Simulation summary

Q: What does r²SCAN+rVV10 give for Pt2Te3 in R-3c?
A: The ρλ along the worst axis is 21.9 ×10⁻¹⁶ Ω m².

Task: estimate the DFT-r2SCAN result for hexagonal VMnB4 in P6/mmm.
Answer: net magnetization 0.4 Bohr magnetons per atom

Q: What does r²SCAN + SOC give for monoclinic RbLiF2 in C2/c?
A: The energy separation of the spin-split valence bands is 0.00 meV, the valence-band spin-splitting constant is 0.00 eV Å, the conduction band spin-splitting energy is 0.00 meV and the spin-splitting coefficient αCB is 0.00 eV Å.

Task: estimate the DFT-r2SCAN result for cubic Li2BaSrH6 in Fm-3m.
Answer: minimum Li–H interatomic distance 1.95 Å, minimum Ba–H interatomic distance 2.76 Å and minimum Sr–H interatomic distance 2.76 Å

Task: estimate the DFT-HSE06 result for LiBaMg2AlSi3O10F2 in P1.
Answer: calculated bandgap energy 6.3 eV

Q: What does DFT-r2SCAN give for Zr3Ti2Ir3 in P63/mcm?
A: The maximum local spin magnetic moment μ_spin within a sphere is 0.24 μB.

Task: estimate the DFT-r2SCAN result for cubic SrLaAgZn in F-43m.
Answer: ε″ (interband, 3 eV) 6.5 and ε″ (interband, 5 eV) 6.2

Task: estimate the DFT-r2SCAN result for monoclinic La2RhZn in P2/m.
Answer: electric field gradient (EFG) Vzz at lanthanum nuclei 5.85 ×10²¹ V/m², La quadrupolar asymmetry parameter ηQ 0.53, La quadrupolar coupling constant CQ (absolute value) 29.1 MHz, max. NQR freq. (La) 6.06 MHz, electric field gradient (EFG) Vzz at rhodium nuclei -15.7 ×10²¹ V/m² and Rh quadrupolar asymmetry parameter ηQ 0.17

Q: What does r²SCAN+rVV10 give for monoclinic C12H10CuN2O6 in Cc?
A: The bulk-to-shear modulus ratio is 2.21, the compressional wave velocity is 4.41 km s⁻¹, the transverse sound velocity is 2.34 km s⁻¹, the mean sound velocity vm is 2.62 km s⁻¹, the T_Debye is 372 K and the minimum phonon thermal conductivity is 1.2 W/(m·K).

Task: estimate the DFT-r2SCAN result for CaB2O2(OH)4 in C2/c.
Answer: G-modulus 41.6 GPa, E 106 GPa, Poisson's ratio ν 0.27, density 2.55 g cm⁻³, bulk modulus −V(∂P/∂V) 74.0 GPa and universal elastic anisotropy index 1.7
When it is measured, the density is 2.54 g/cm³ (vimsite).

Task: estimate the r²SCAN+U result for Mn3Cr3W2O16 in P1.
Answer: average volume per atom 11 Å³ per atom

Task: estimate the DFT-r2SCAN result for tetragonal MnRhGa2 in P4/mmm.
Answer: ε″ (interband, 0.5 eV) 25, ε″ (interband, 0.75 eV) 24, ε″ (interband, 1 eV) 22, ε″ (interband, 1.25 eV) 19, ε″ (interband, 1.5 eV) 17 and ε″ (interband, 2 eV) 14